DFT results

When G-phase Hf₆Co₁₆Si₇ is calculated with r2SCAN meta-GGA, the highest phonon frequency is 456 cm-1, the mean phonon frequency is 237 cm-1, the Debye temperature of the mean phonon frequency is 455 K, the widest phonon gap is 43 cm-1, the zero point energy is 44.1 meV/atom and the isochoric specific heat at 298 K is 0.290 J/(g K).

When Ba₂MoO₃F₄ (space group Cc, monoclinic) is calculated with r2SCAN meta-GGA, the rms displacement along one axis at 0 K (Ba) is 0.039 Å, the rms displacement along one axis at 0 K (Mo) is 0.034 Å, the rms displacement along one axis at 0 K (O) is 0.063 Å and the rms displacement along one axis at 0 K (F) is 0.069 Å.

When Li₃AlSiO₅ (space group Pna2₁, orthorhombic) (at 600 K) is calculated with r2SCAN meta-GGA, the lattice thermal conductivity within one 100 nm grain (a) is 5.0 W/(m K), the lattice thermal conductivity within one 100 nm grain (b) is 4.0 W/(m K) and the lattice thermal conductivity within one 100 nm grain (c) is 6.5 W/(m K).

We ran r2SCAN meta-GGA on Zn₄B₂S₆O₂₅ (space group P3̄, trigonal) and found that its strongest infrared line is 1151 cm-1, its strongest infrared line's intensity is 5019 km/mol, its total infrared intensity is 28454 km/mol and its highest polar longitudinal frequency is 1477 cm-1.

When BaCaGe (space group Pnma, orthorhombic) is calculated with HSE06 + SOC, the undoped Seebeck coefficient (600 K) is -343 μV/K and the undoped Seebeck coefficient (900 K) is -250 μV/K.

We ran r2SCAN meta-GGA on AgCuIn₂S₄ (space group I4̄2m, tetragonal) and found that its rms displacement at 298 K (Ag, c) is 0.186 Å, its rms displacement at 298 K (Ag, perpendicular to c) is 0.160 Å, its rms displacement at 298 K (Cu, c) is 0.134 Å, its rms displacement at 298 K (Cu, perpendicular to c) is 0.144 Å, its rms displacement at 298 K (In, c) is 0.114 Å and its rms displacement at 298 K (In, perpendicular to c) is 0.108 Å.

When Zr₂(AsO₄)₂(SO₄) (space group Cc, monoclinic) is calculated with r2SCAN meta-GGA, the powder d is 0.22 pm/V, the largest d with pump and harmonic polarised alike is 0.54 pm/V and the Miller ratio is 0.035 pm/V.

When holes in Dy₂B₄C (space group Immm, orthorhombic) is calculated with r2SCAN + SOC (remark: The undoped crystal's own electrons and holes change the coefficient by 10 μV/K or more up to 10²¹ per cm³ at 300 K, up to 10²¹ at 600 K and up to 10²¹ at 900 K, and the second set's often at heavier doping and lower temperature too. Those values, of which some even have their sign reversed, hang on the overlap, and on giving electrons and holes the same relaxation time. r2SCAN can close a real gap), the Seebeck coefficient at 900 K (doping 1e+18 per cm³) is -9 μV/K, the Seebeck coefficient at 900 K (doping 1e+19 per cm³) is -9 μV/K, the Seebeck coefficient at 900 K (doping 1e+20 per cm³) is -9 μV/K and the Seebeck coefficient at 900 K (doping 1e+21 per cm³) is -11 μV/K.

When CaMg₂Al₂N₄ (space group Cm, monoclinic) is calculated with r2SCAN meta-GGA, the rms displacement at 298 K (Ca, a) is 0.082 Å, the rms displacement at 298 K (Ca, b) is 0.085 Å, the rms displacement at 298 K (Ca, c) is 0.076 Å, the rms displacement at 298 K (Mg, a) is 0.074 Å, the rms displacement at 298 K (Mg, b) is 0.066 Å and the rms displacement at 298 K (Mg, c) is 0.074 Å.

When ZnSc2VO6 (space group P1) is calculated with r2SCAN+U and HSE06, the largest shear thickness coupling k2 is 14.4 %, the largest clamped film e31f is 2.10 C/m² and the largest harvesting figure is 19.2 GPa.

We ran r2SCAN meta-GGA on BaMnRhO6 (space group P312) and found that its mean on site force constant (Ba) is 74 N/m, its mean on site force constant (Mn) is 366 N/m, its mean on site force constant (Rh) is 589 N/m and its mean on site force constant (O) is 198 N/m.

When EuSnSbO₆ (space group P312, trigonal) (at 300 K) is calculated with r2SCAN meta-GGA, the frequency below which heat is carried (50%) is 70 cm-1 and the frequency below which heat is carried (90%) is 204 cm-1.

When ZnScRhO₄ (space group Imma, orthorhombic) is calculated with r2SCAN + SOC (remark: The undoped crystal's own electrons and holes change the coefficient by 10 μV/K or more up to 10¹⁸ per cm³ at 900 K, and the second set's often at heavier doping and lower temperature too. Those values hang on the gap, and on giving electrons and holes the same relaxation time. r2SCAN usually makes a gap too narrow. HSE06 gives these bands a gap of 2.66 eV), the undoped conductivity over relaxation time (a, 600 K) is 6.5e-05 ×10¹⁸ per Ω m s, the undoped conductivity over relaxation time (a, 900 K) is 0.0056 ×10¹⁸ per Ω m s, the undoped conductivity over relaxation time (b, 600 K) is 6.9e-05 ×10¹⁸ per Ω m s, the undoped conductivity over relaxation time (b, 900 K) is 0.0058 ×10¹⁸ per Ω m s, the undoped conductivity over relaxation time (c, 600 K) is 6.8e-05 ×10¹⁸ per Ω m s and the undoped conductivity over relaxation time (c, 900 K) is 0.0060 ×10¹⁸ per Ω m s.

When YAgSn₂Se₄ (space group P2/m, monoclinic) is calculated with r2SCAN + SOC (remark: The undoped crystal's own electrons and holes change the coefficient by 10 μV/K or more up to 10¹⁸ per cm³ at 600 K and up to 10¹⁹ at 900 K, and the second set's often at heavier doping and lower temperature too. Those values hang on the gap, and on giving electrons and holes the same relaxation time. r2SCAN usually makes a gap too narrow. HSE06 gives these bands a gap of 0.90 eV), the undoped carriers of each sign (300 K) is 6.3e+13 per cm³, the undoped carriers of each sign (600 K) is 1.7e+17 per cm³ and the undoped carriers of each sign (900 K) is 3.3e+18 per cm³.

We ran r2SCAN meta-GGA on LaTaO4 (space group I41/a) and found that its strongest infrared line is 648 cm-1, its strongest infrared line's intensity is 2780 km/mol, its total infrared intensity is 5728 km/mol and its highest polar longitudinal frequency is 806 cm-1.

When AgAsS2 (space group R-3) is calculated with r2SCAN meta-GGA, the band edge's slope at 300 K (valence edge at a fixed lattice) is 0.27 meV/K, the band edge's zero point shift (valence edge at a fixed lattice) is 53 meV and the band edge's shift at 300 K (valence edge at a fixed lattice) is 113 meV.

When BiAlO3 (space group Pcca) is calculated with HSE06 hybrid DFT, the electronic permittivity is 4.20, the refractive index is 2.05, the birefringence is 0.101, the reflectance below the gap is 0.118 and the electronic polarisability is 8.22 Å³ per formula unit.

When InSe (space group Pmmn, orthorhombic) is calculated with r2SCAN+rVV10, the mean phonon frequency (In) is 96 cm-1 and the mean phonon frequency (Se) is 133 cm-1.

We ran HSE06 + SOC on Ba3AlP3 (space group Cmce) and found that its undoped carriers of each sign (900 K) is 4.6e+16 per cm³.

We ran r2SCAN meta-GGA on Cd₂B₂O₅ (space group P1̄, triclinic) and found that its rms displacement along one axis at 298 K (Cd) is 0.094 Å, its rms displacement along one axis at 298 K (B) is 0.090 Å and its rms displacement along one axis at 298 K (O) is 0.108 Å.

We ran HSE06 + SOC on holes in cubic BaPtAs and found that its Seebeck coefficient at 300 K (doping 1e+18 per cm³) is 21 μV/K, its Seebeck coefficient at 300 K (doping 1e+19 per cm³) is 21 μV/K, its Seebeck coefficient at 300 K (doping 1e+20 per cm³) is 24 μV/K and its Seebeck coefficient at 300 K (doping 1e+21 per cm³) is 24 μV/K.

We ran HSE06 hybrid DFT on BaZn(CO₃)₂ (space group R3̄, rhombohedral) and found that its electronic permittivity is 2.80, its refractive index is 1.67, its birefringence is 0.179, its reflectance below the gap is 0.063 and its electronic polarisability is 11.1 Å³ per formula unit.

When Ba₂CuSi₂O₇ (space group P4̄2₁m, tetragonal) is calculated with r2SCAN and HSE06, the strongest infrared line is 886 cm-1, the strongest infrared line's intensity is 2196 km/mol, the total infrared intensity is 8023 km/mol and the highest polar longitudinal frequency is 1046 cm-1.

We ran r2SCAN+rVV10 on GeSb₄Te₆S (space group P3̄m1, trigonal) and found that its rms displacement at 298 K (Ge, c) is 0.151 Å, its rms displacement at 298 K (Ge, perpendicular to c) is 0.122 Å, its rms displacement at 298 K (Sb, c) is 0.145 Å, its rms displacement at 298 K (Sb, perpendicular to c) is 0.116 Å, its rms displacement at 298 K (Te, c) is 0.118 Å and its rms displacement at 298 K (Te, perpendicular to c) is 0.100 Å.

We ran HSE06 + SOC on BiCuSnS₄ (space group Imma, orthorhombic) and found that its undoped conductivity over relaxation time (300 K) is 0.0086 ×10¹⁸ per Ω m s, its undoped conductivity over relaxation time (600 K) is 0.39 ×10¹⁸ per Ω m s and its undoped conductivity over relaxation time (900 K) is 1.7 ×10¹⁸ per Ω m s.

When conduction electrons in double perovskite Ba₂HoSbO₆ is calculated with r2SCAN + SOC, the highest power factor over relaxation time (with a coefficient of at least 100 microvolt per K, 300 K) is 2.6 ×10¹⁰ W/(m K² s) and the highest power factor over relaxation time (with a coefficient of at least 100 microvolt per K, 600 K) is 18 ×10¹⁰ W/(m K² s).

We ran HSE06 + SOC on electrons in BeCdSn2As4 (space group I-42m) and found that its highest power factor over relaxation time (300 K) is 4.3 ×10¹⁰ W/(m K² s), its highest power factor over relaxation time (600 K) is 12 ×10¹⁰ W/(m K² s) and its highest power factor over relaxation time (900 K) is 23 ×10¹⁰ W/(m K² s).

We ran r2SCAN+rVV10 on Nb₂PdSe₂S₄ (space group C2/m, monoclinic) (at 600 K) and found that its median speed (heat carriers along the best direction) is 2.6 km/s and its median lifetime (heat carriers along the best direction) is 8.6 ps.

When SrYAl3O7 (space group Cmm2) is calculated with r2SCAN meta-GGA, the electron Frohlich coupling is 2.52, the electron polaron binding is 153 meV, the electron polaron mass is 0.79 m_e, the hole Frohlich coupling is 9.20 and the mean longitudinal polar phonon is 59 meV.

We ran r2SCAN meta-GGA on RbGeIO₆ (space group P312, trigonal) (at 300 K) and found that its frequency below which heat is carried (50%) is 89 cm-1 and its frequency below which heat is carried (90%) is 277 cm-1.

When beta-CdP₂ is calculated with r2SCAN meta-GGA, the rms displacement along one axis at 298 K (Cd) is 0.110 Å and the rms displacement along one axis at 298 K (P) is 0.093 Å.

We ran r2SCAN + SOC on holes in RbAg₃S₂ (space group C2/m, monoclinic) (remark: The undoped crystal's own electrons and holes change the coefficient by 10 μV/K or more up to 10¹⁸ per cm³ at 600 K and up to 10¹⁹ at 900 K, and the second set's often at heavier doping and lower temperature too. Those values, of which some even have their sign reversed, hang on the gap, and on giving electrons and holes the same relaxation time. r2SCAN usually makes a gap too narrow. HSE06 gives these bands a gap of 1.15 eV) and found that its Seebeck coefficient at 300 K (doping 1e+18 per cm³) is 577 μV/K, its Seebeck coefficient at 300 K (doping 1e+19 per cm³) is 380 μV/K, its Seebeck coefficient at 300 K (doping 1e+20 per cm³) is 193 μV/K and its Seebeck coefficient at 300 K (doping 1e+21 per cm³) is 54 μV/K.